Simulation summary

Q: What does r²SCAN ΔSCF give for an In atom (neighbours O at 2.00, 2.06, 2.07 and 2.14 Å; nearest metal Zn at 3.34 Å; 2.29 Å from the defect) at an O vacancy (charge +2; the missing O was bonded to 1 In, 1 Ga and 1 Zn; nearest metals Zn at 1.8 Å, In at 2.3 Å, Ga at 2.5 Å, Ga at 3.5 Å and In at 4.0 Å) in amorphous InGaZnO4 of low density (5.24 g/cm³) (remark: not checked against measurements; a learned potential made the glass; includes a lasting rearrangement of the glass; without the cell's charged background, about 0.2 eV higher per unit of positive charge)?
A: The ΔEB(In 3d) with respect to the pristine-film In average is 0.38 eV.

Task: estimate the r²SCAN ΔSCF result for an In atom (with a share of the trapped electrons; neighbours O at 2.09, 2.10 and 2.11 Å; nearest metal In at 2.74 Å; 2.12 Å from the defect) at an O vacancy (charge 0; the missing O was bonded to 3 In and 1 Zn; nearest metals In at 1.8 Å, In at 2.1 Å, Zn at 2.4 Å, In at 2.4 Å and Ga at 2.9 Å) in amorphous In-Ga-Zn oxide (In:Ga:Zn = 3:1:1) (remark: not checked against measurements; a learned potential made the glass).
Answer: ΔEB(In 3d) with respect to the pristine-film In average 0.01 eV

Task: estimate the LAK ΔSCF on r²SCAN geometries result for an In atom (with a share of the trapped electrons; neighbours O at 2.12, 2.15, 2.28 and 2.56 Å; nearest metal In at 2.97 Å; 4.5 Å from the defect) at interstitial H (charge -1; as a hydroxyl; nearest metals Zn at 2.5 Å, Zn at 2.6 Å, In at 2.7 Å, In at 2.8 Å and In at 2.9 Å) in amorphous indium zinc oxide with an atomic In:Zn ratio of 2:1 (remark: not checked against measurements; a learned potential made the glass; metals trap two of the electrons, and in HSE06 such forms are almost never as stable as charge +1; includes a lasting rearrangement of the glass; without the cell's charged background, about 0.2 eV higher per unit of positive charge).
Answer: ΔEB(In 3d) with respect to the pristine-film In average 0.16 eV

Q: What does HSE06 ΔSCF on r²SCAN geometries give for an In atom (neighbours O at 2.06, 2.09, 2.21, 2.36 and 2.41 Å; H at 1.86 Å; nearest metal Zn at 3.11 Å; 1.86 Å from the defect) at interstitial H (charge -1; as H on metal; nearest metals In at 1.9 Å, In at 2.5 Å, In at 2.5 Å, Zn at 2.5 Å and Ga at 2.7 Å) in amorphous 2:1:3 indium-gallium-zinc oxide (remark: not checked against measurements; a learned potential made the glass; usually not the lowest form at this charge; without the cell's charged background, about 0.2 eV higher per unit of positive charge)?
A: The ΔEB(In 3d) with respect to the pristine-film In average is -0.28 eV.

Q: What does HSE06 ΔSCF on r²SCAN geometries give for the nearest metal to an H on metal at an O vacancy holding one H (charge -1; with two electrons trapped on metals) in amorphous In-Zn oxide (In:Zn = 5:1) (remark: not checked against measurements; a learned potential made the glass; without the cell's charged background, about 0.2 eV higher per unit of positive charge; most sites may ionize in a larger cell; some sites aren't minima in HSE06; most sites are probably less stable than at charge +1)?
A: The average In 3d binding energy shift for 11 sites occupied by In, with respect to the In average in the defect-free film is -0.07 eV, the lower end of the range of In 3d binding-energy shifts ΔEb at 11 In sites (zero at the In mean of the film without defects) is -0.66 eV, the shift in In 3d core-electron binding energy (ΔCEBE) from the In average of the film without defects, maximum of 11 indium sites is 0.43 eV, the chemical shift of the In 3d binding energy with respect to its average in the defect-free film, averaged over the 7 In atoms bound to 4 O and 1 H is 0.04 eV and the chemical shift of the In 3d binding energy with respect to its average in the defect-free film, averaged over the 3 In atoms bound to 5 O and 1 H is -0.31 eV.

Q: What does LAK ΔSCF on r²SCAN geometries give for an In atom (neighbours O at 2.11, 2.15, 2.16, 2.17, 2.18 and 2.32 Å; nearest metal In at 2.95 Å; 2.38 Å from the defect) at interstitial H (charge +1; as a hydroxyl; nearest metals In at 2.4 Å, In at 2.7 Å, In at 2.7 Å, In at 2.8 Å and In at 2.8 Å) in In2O3 (amorphous) (remark: not checked against measurements; a learned potential made the glass; without the cell's charged background, about 0.2 eV higher per unit of positive charge)?
A: The ΔEB(In 3d) with respect to the pristine-film In average is -0.11 eV.

Q: What does r²SCAN ΔSCF give for an In atom (neighbours O at 2.09, 2.10, 2.15, 2.15 and 2.20 Å; nearest metal Zn at 2.99 Å; 2.35 Å from the defect) at an O vacancy (charge +2; the missing O was bonded to 4 In; nearest metals In at 2.2 Å, In at 2.3 Å, In at 2.4 Å, In at 2.8 Å and Zn at 3.2 Å) in amorphous indium zinc oxide with an atomic In:Zn ratio of 1:1 (remark: not checked against measurements; a learned potential made the glass; without the cell's charged background, about 0.2 eV higher per unit of positive charge)?
A: The ΔEB(In 3d) with respect to the pristine-film In average is 0.29 eV.